crystal	space group	case	functional	cell volume per atom [Å³ per atom]
V2ZrC2	R-3m	-	PET-OMAD-S (machine-learned potential)	11
SrPbCu4O6	C2/m	-1.5% uniaxial strain along [100]	SevenNet-0 (machine-learned potential)	14
anti-Ruddlesden–Popper Ca4As2O	I4/mmm	-1.5% biaxial strain in the (100) plane	HSE06	22
Sr2CaBr6	C2/m	+1.5% uniaxial strain along [001]	PBEsol+D3(BJ)	32
SmKSe2	R-3m	-	PBEsol	30
Mo10B4AsP	I422	-2% uniaxial strain along [100]	PET-OMAD-S (machine-learned potential)	12
CoAl6Ge2	P-62m	P-62m order with 50% unlike pairs	MACE-MPA-0 (machine-learned potential)	16
ZrP2O6F2	P-3m1	-	vdW-DF3-opt2	14